Relaxed structures from a DFT study of the reaction O-H* + In(acac)3 → O-In(acac)2* + Hacac (first ligand exchange) on hydroxylated wurtzite ZnO(0001), with 5.6 bridging OH per nm²

They can include metastable forms and reference structures, such as a clean host or a free molecule. Learned potentials proposed many of the starting structures, and made any amorphous part.

A slab (C10H25InO58Zn48), relaxed in r2SCAN+rVV10 with the first 54 atoms held:
142
Lattice="11.174 0 0 -5.587 9.677 0 0 0 30" pbc="T T F"
H 0.863 1.576 6
H 6.45 1.576 6
H 0.863 4.802 6
H 6.45 4.801 6
H 0.863 8.027 6
H 6.45 8.027 6
O 0.86 1.577 6.964
O 6.447 1.577 6.964
O 3.672 3.197 6.997
O 9.259 3.197 6.997
O 0.86 4.803 6.964
O 6.447 4.803 6.964
O -1.915 6.423 6.997
O 3.672 6.423 6.997
O 0.86 8.028 6.964
O 6.447 8.029 6.964
O -1.915 9.648 6.997
O 3.672 9.649 6.997
Zn 4.475 1.585 7.592
Zn 10.062 1.585 7.592
Zn 1.898 3.19 7.625
Zn 7.486 3.19 7.625
Zn -1.112 4.81 7.592
Zn 4.475 4.81 7.592
Zn -3.689 6.416 7.625
Zn 1.899 6.416 7.625
Zn -1.112 8.036 7.592
Zn 4.475 8.036 7.592
Zn -3.689 9.642 7.625
Zn 1.898 9.642 7.625
O 4.606 1.587 9.586
O 10.193 1.587 9.586
O 1.751 3.179 9.559
O 7.339 3.179 9.559
O -0.981 4.812 9.586
O 4.606 4.812 9.586
O 1.752 6.405 9.559
O 7.339 6.405 9.559
O -0.981 8.038 9.586
O 4.606 8.038 9.586
O -3.836 9.63 9.559
O 1.751 9.63 9.559
Zn 3.638 3.2 10.166
Zn 9.225 3.2 10.166
Zn -1.949 6.425 10.166
Zn 3.638 6.425 10.166
Zn -1.949 9.651 10.166
Zn 3.638 9.651 10.166
Zn 0.864 1.565 10.272
Zn 6.451 1.565 10.272
Zn 0.864 4.791 10.272
Zn 6.451 4.79 10.272
Zn 0.864 8.016 10.272
Zn 6.451 8.016 10.272
O 3.587 3.181 12.115
O -2.002 6.38 12.143
O 3.582 6.403 12.104
O -1.991 9.639 12.114
O 3.6 9.67 12.143
O 6.474 1.568 12.225
O 9.183 3.162 12.156
O 0.868 4.835 12.238
O 6.473 4.807 12.218
O 6.485 8.012 12.224
O 0.895 8.062 12.218
O 0.859 1.589 12.259
Zn -1.023 8.011 12.644
Zn 4.549 8.025 12.632
Zn 4.568 1.576 12.681
Zn -1.041 4.773 12.75
Zn 4.561 4.801 12.674
Zn 10.129 1.574 12.822
Zn 1.792 3.225 12.901
Zn 7.352 3.191 12.944
Zn 1.795 6.459 12.921
Zn -3.793 9.634 12.885
Zn 7.364 6.396 12.973
Zn 1.798 9.655 12.992
O 4.532 7.951 14.532
O 4.511 1.554 14.603
O 4.507 4.763 14.578
O -1.065 7.997 14.556
O -1.034 4.693 14.702
O 10.165 1.542 14.817
O 7.305 3.207 14.917
O 1.795 3.278 14.92
O 1.815 6.525 14.917
O -3.772 9.635 14.904
O 7.351 6.413 15.001
O 1.831 9.664 14.988
Zn 0.857 1.619 15.35
Zn 3.722 3.171 15.332
Zn -1.886 6.4 15.322
Zn 3.714 6.375 15.348
Zn -1.852 9.601 15.28
Zn 9.169 3.14 15.407
Zn 0.776 4.958 15.44
Zn 6.279 8.05 15.422
Zn 3.741 9.509 15.428
Zn 6.259 1.576 15.582
Zn 6.193 4.802 15.638
Zn 0.641 8.049 15.592
O 5.281 3.12 16.691
O -0.423 6.466 16.694
O -0.32 9.595 16.676
O 4.959 6.054 16.872
O 5.066 8.9 16.861
H 5.148 6.918 17.272
H 5.473 9.661 17.301
O 0.808 1.593 17.423
O -1.583 3.277 17.387
H -0.848 2.654 17.521
H 5.099 3.137 17.634
H -0.451 9.455 17.618
O 1.185 4.328 17.661
H -3.085 9.24 17.733
In -0.851 5.11 18.087
C 1.823 1.538 18.193
H 3.595 5.502 18.399
C 2.128 3.994 18.458
C 2.271 0.166 18.618
C 2.497 2.661 18.689
O -2.766 5.854 18.734
H 5.89 5.429 18.983
C 2.877 5.094 19.13
H -4.146 9.336 19.117
H 3.136 0.184 19.279
H 3.32 2.485 19.37
H 2.19 5.895 19.406
C 7.84 5.508 19.817
C 6.374 5.797 19.892
H 6.224 6.881 19.887
H 3.426 4.75 20.006
O -0.428 4.833 20.141
H 5.907 5.379 20.781
C -2.687 4.917 20.919
C -1.324 4.645 21.039
H 7.869 4.683 21.775
H -0.328 3.117 22.122
C -0.794 4.083 22.326
H -0.009 4.74 22.704
H -1.565 3.963 23.082
